At the DFT-r2SCAN level, AlPt₃ (space group Pm-3m, #221) (-0.8% biaxial strain in the (110) plane) shows a density of 17.41 g/cm³, a mean distance to the nearest neighbour of 2.729 Å, a shortest distance from Pt to its first shell of neighbours of 2.729 Å, a longest distance from Pt to its first shell of neighbours of 2.772 Å and a strain normal to the (110) plane of 0.737 %. Experimentally, unstrained AlPt3 (phase not stated) has a density of 17.453 g/cm³ (X-ray).